Computed values

Calculations on a neutral Pd-on-Ru antisite (Pd_Ru) in tetragonal RuPt4Pd3 (I4/mmm) (32-atom supercell, elemental reference states) with DFT (PBEsol) yield a formation energy of -0.35 eV.

Calculations on a neutral Ar interstitial in BaNb5O8 (P4/m) (28-atom cell, from the pure elements) with HSE06 hybrid DFT (remark: doubtful: it includes the strain energy of another functional's geometry) yield a formation energy of 7.11 eV.

Calculations on a neutral Al vacancy (Vac_Al) (12-fold site) in monoclinic V2Al3 (C2/m) (V-rich environment, 30 atoms per supercell) with r2SCAN meta-GGA yield a formation energy of 2.05 eV.

Calculations on a neutral Pd vacancy (next to 8 Pd and 4 Zr) in LaZrPd6 (P4/mmm) (32-atom cell, from the pure elements) with r2SCAN meta-GGA yield a formation energy of 2.23 eV.

Calculations on a neutral Ni-on-Mg antisite (Ni_Mg) in rhombohedral Mg2Ni3B (R-3m) (24-atom supercell, elemental reference states) with r2SCAN-L (remark: doubtful: it includes the strain energy of another functional's geometry) yield a formation energy of 0.69 eV.

With r2SCAN+rVV10, we obtain for a neutral Mo vacancy (V_Mo) (15-fold site) in monoclinic Mo9NiSi6 (C2) (32-atom supercell, elemental reference states) a formation energy of 2.15 eV.

With DFT-LDA, we obtain for a neutral Au-on-Br antisite (Au_Br) in rhombohedral Ca2AuO2Br (R-3m) (24-atom supercell, elemental reference states) (remark: doubtful: it includes the strain energy of another functional's geometry) a formation energy of 3.74 eV.

Calculations on a neutral Cd vacancy (V_Cd) (site 5 of 7) in trigonal Cd7ZnSe5Te3 (P3m1) (48-atom supercell, elemental reference states) with r2SCAN+D3(BJ) (remark: doubtful: it includes the strain energy of another functional's geometry) yield a formation energy of 3.35 eV.